Calculated properties

| Crystal | System | Functional | Remark | Result |
|---|---|---|---|---|
| amorphous phase of In-Ga-Zn-O with 10:1:1 cation stoichiometry | Ga atom (bonded to 4 O; 3.18 Å from the defect) at interstitial H (charge -1; as H on metal; nearest metals In at 1.8 Å, In at 2.8 Å, Zn at 2.9 Å, Ga at 3.2 Å and In at 3.2 Å) | DFT (r2SCAN) | such values missed their lab check; a learned potential made the glass; usually not the lowest form at this charge; includes a lasting rearrangement of the glass | quadrupole coupling C_Q of ⁷¹Ga -10.3 MHz; field-gradient asymmetry η 0.80 |
| cleavage of the Si–O bond in Si(CH₂CH₂CF₃)(CH₃)₂-OSiH₃ (a model cluster for a silylated oxide or low-k dielectric) by aqueous HF₂⁻ | 3 additional explicit H₂O, etchant at 1 mol L⁻¹, associative reaction path | ωB97M-V/SMD//B3LYP-D4 | this method missed its lab check | gas-phase electronic part of the Gibbs energy barrier at 25 °C -41.9 kJ/mol; continuum solvation part of the Gibbs energy barrier at 25 °C 62.6 kJ/mol; zero-point part of the Gibbs energy barrier at 25 °C 7.1 kJ/mol; thermal enthalpy part of the Gibbs energy barrier at 25 °C -0.1 kJ/mol; entropic (-TΔS) part of the Gibbs energy barrier at 25 °C 56.7 kJ/mol |